Computed values

At the DFT-r2SCAN level, iron tetraboride (space group #194) shows an electronic DOS in a window of about ±0.2 eV centered on the Fermi energy of 0.277 states/eV per atom, a degree of spin polarisation around EF of -31.66 % and a largest local magnetic moment (spin contribution) of 1.329 μB.
At the DFT-PBEsol level, CaNi2Ga2 (space group #139) (remark: without LO-TO splitting) shows a top zone-centre optical mode of 243 cm⁻¹.
According to DFT-r2SCAN, SrCaPdGa (space group #38) has a lattice parameter a of 4.369 angstrom, a b-axis length of 4.417 angstrom, a unit-cell parameter c of 11.47 angstrom, a density of 4.560 g/cm^3, a mean NN distance of 2.837 angstrom and a minimum interatomic distance of 2.523 angstrom.
According to r2SCAN+rVV10, a (11-20)-oriented CsCrSe2 surface (space group #166) (7.7 Å film) has an E_vac − E_VBM of 3.33 eV.
At the r2SCAN+rVV10 level, a V(S)⁰ center (next to 1 Mn) in MnTe2S6 (space group #12) (27-atom cell) shows an average outward relaxation of the first-neighbor shell around the defect of 0.199 angstrom and a maximum change in position of a host atom of 0.296 angstrom.
At the DFT-r2SCAN level, a Zr(Ta) center in TaCo5 (space group #65) (1 in 6) shows an electronic DOS in a window of about ±0.4 eV centered on the Fermi energy of 0.711 states/eV per atom, a degree of spin polarisation around EF of -55.54 %, a total spin moment per cell of 39.13 μB and a largest local magnetic moment (spin contribution) of 1.770 μB.
According to DFT-r2SCAN, a Rb(i)⁰ center in Rb2Mn3Se4 (space group #72) (36-atom cell) (remark: not the ground state) has a total spin moment per cell of 59 μB and a largest local magnetic moment (spin contribution) of 4.480 μB.
According to DFT-PBEsol, Pb3MgZnSn3S8 (space group Cm) (remark: doubtful: the cell and its end members may not have kept one structure) has an E_mix (ref. Pb3Mg2Sn3S8 and Pb3Zn2Sn3S8, both Cm) of 17.12 meV atom⁻¹.
According to DFT-PBEsol, Ga2Al2AsSb3 (space group Cm) has an electronic DOS in a window of about ±0.4 eV centered on the Fermi energy of 0.057 states/eV per atom.
At the DFT-r2SCAN level, a Pb(Ca) center in SrCaAuN (space group #11) (1 in 8) shows a lattice parameter a of 3.711 angstrom, a b-axis length of 4.925 angstrom, a unit-cell parameter c of 9.607 angstrom, a mean dopant-site bond length (CN = 4) of 2.438 angstrom and a lattice volume change on a per-atom basis of -0.674 %.
According to WC, a (010)-oriented ScSbTe3 surface (space group #62) (8.4 Å film) has a calculated Eg^dir of 0.815 eV.
At the DFT-PBEsol level, an As(Te) center (5-fold site) in Fr2Te3 (space group #9) (1 in 18) shows a total spin moment per cell of 1 μB and a largest local magnetic moment (spin contribution) of 0.289 μB.
At the DFT-r2SCAN level, a F(O) center (site 2 of 2) in Mg5VO6 (space group #12) (1 in 18) shows a calculated largest gap near EF of 0.480 eV and a calculated energy of the lowest unoccupied state relative to the highest occupied state of 0.480 eV.
At the DFT-HSE06 level, the (010) surface of SrY2Ni4Ga2 (space group C2/m) (4.1 Å film) shows a calculated band-gap energy of 0.00 eV.
At the DFT-r2SCAN level, YAgIn5 (space group P4/mmm) shows an electronic DOS in a window of about ±0.4 eV centered on the Fermi energy of 0.396 states/eV per atom.
At the DFT-r2SCAN level, La2Ir2Al2Ga (space group C2/m) shows a transverse elastic wave velocity in the polycrystal of 2.191 km s⁻¹ and a θD^el of 265.3 K.